Computed values

According to mTASK, LaHfBiO6 (P312) (remark: doubtful: the run may have ended in a false, metastable or unconverged electronic or spin state) has a hole effective mass (harmonic mean over directions) of 2.121 m0.